DFT results

wurtzite GaN co-doped with Mg (25% of cation sites) and Mo (8.33% of cation sites), fully relaxed, single Ga32Mg12Mo4N48 SQS by r2SCAN+rVV10 (remark: not checked against measurements; the gap is narrow, which makes responses unsure) -> longitudinal sound speed along c at open circuit 7.40 km/s
B-doped wurtzite Ga0.75Sc0.25N with B on 8.33% of cation sites, fully relaxed, single Ga32Sc12B4N48 SQS by r2SCAN+rVV10 (remark: not checked against measurements) -> longitudinal sound speed along c at open circuit 7.50 km/s
La-doped wurtzite GaN with La on 33.3% of cation sites, (0001) epitaxial film, +3% biaxial strain, alloy modeled by one Ga32La16N48 SQS by DFT-PBEsol (remark: not checked against measurements) -> longitudinal sound speed along c at open circuit 5.71 km/s
cation-deficient wurtzite GaN with 4.17% of cation sites vacant to compensate Zr on 12.5% of cation sites, fully relaxed, single Ga40Zr6N48 SQS by DFT-PBEsol (remark: not checked against measurements) -> longitudinal sound speed along c at open circuit 6.90 km/s
wurtzite GaN co-doped with Sr (8.33% of cation sites) and Ge (8.33% of cation sites), fully relaxed, single Ga40Sr4Ge4N48 SQS by DFT (LDA) (remark: not checked against measurements; the atoms moved further after the cell was relaxed, which leaves some stress) -> longitudinal sound speed along c at open circuit 7.41 km/s
Ga-doped wurtzite Al0.75Sc0.25N with Ga on 8.33% of cation sites, (0001) epitaxial film, -3% biaxial strain, alloy modeled by one Al32Sc12Ga4N48 SQS by DFT-r2SCAN (remark: not checked against measurements) -> longitudinal sound speed along c at open circuit 9.73 km/s
wurtzite ZnO co-doped with Li (25% of cation sites) and In (25% of cation sites), fully relaxed, single Zn24Li12In12O48 SQS by DFT (LDA) (remark: not checked against measurements; the gap is narrow, which makes responses unsure) -> longitudinal sound speed along c at open circuit 4.89 km/s
Lu-doped wurtzite Ga0.75Sc0.25N with Lu on 2.08% of cation sites, fully relaxed, single Ga35Sc12LuN48 SQS by DFT (LDA) (remark: not checked against measurements) -> longitudinal sound speed along c at open circuit 7.09 km/s
Lu-doped wurtzite AlN with Lu on 8.33% of cation sites, fully relaxed, single Al44Lu4N48 SQS by DFT-r2SCAN -> longitudinal sound speed along c at open circuit 9.41 km/s
Nd-doped wurtzite AlN with Nd on 4.17% of cation sites, fully relaxed, single Al46Nd2N48 SQS by DFT-r2SCAN -> longitudinal sound speed along c at open circuit 10.41 km/s
wurtzite GaN co-doped with Zn (16.7% of cation sites) and Ti (16.7% of cation sites), fully relaxed, single Ga32Zn8Ti8N48 SQS by DFT-PBEsol (remark: not checked against measurements) -> longitudinal sound speed along c at open circuit 7.40 km/s
cation-deficient wurtzite ZnO with 4.17% of cation sites vacant to compensate Ge on 4.17% of cation sites, fully relaxed, single Zn44Ge2O48 SQS by r2SCAN+rVV10 (remark: not checked against measurements) -> longitudinal sound speed along c at open circuit 6.13 km/s